First-principles data

r²SCAN gives an O atom (neighbours In at 2.09 Å (which has 6 O), In at 2.11 Å (3 O), In at 2.12 Å (5 O); 3.29 Å from the defect) at an O vacancy holding one H (charge 0; as H on metal; the missing O was bonded to 1 In and 2 Zn; nearest metals Zn at 1.6 Å, Zn at 2.0 Å, In at 2.1 Å, Zn at 3.8 Å and In at 4.0 Å) in amorphous InGaZnO₄ with a low mass density of 5.24 g cm⁻³ (remark: a learned potential made the glass; it may ionize in a larger cell; this form is never the stable one in HSE06) a s-channel spin population in the atom's projector augmented-wave sphere of 0.010 electrons and a p-projected spin density integrated over the atomic PAW sphere of 0.049 electrons.